Computed values

With r2SCAN+rVV10, we obtain for TaNb₂Te₅ [Pnma] a magnetic moment of 0.00 μ_B/atom.
Calculations on CoNi₂Sn₂ [Pnma] with DFT-r2SCAN yield a magnetic moment of 0.00 μ_B/atom.
With DFT-r2SCAN, we obtain for SrLaFeTiSiN₃ [P4/nmm] (remark: the magnetic order is undecided) a magnetic moment of 0.24 μ_B/atom.
With DFT-r2SCAN, we obtain for SrCrSnAs2 [R-3m] (remark: the magnetic order is undecided) a magnetic moment of 0.80 μ_B/atom.